## nitrogen impurity at the CSL Σ9 (221)[1-10] symmetric tilt boundary in fcc copper, one solute atom per 0.77 nm²
DFT-PBEsol results
remark: the same calculation in r2SCAN missed its lab check
segregation energy from an interstitial site in bulk Cu (negative if bound) (most stable site): -0.61 eV